{"formula": "antifluorite Na2S", "sg": "Fm-3m", "case": "at 4 GPa", "xc": "GLLB-SC", "calculated Eg (direct) [eV]": 6.109}
{"formula": "B1 caesium chloride", "xc": "DFT (PBE)", "calculated Eg (direct) [eV]": 4.863, "expt.": "CsCl (Pm-3m): band gap 8.2 eV"}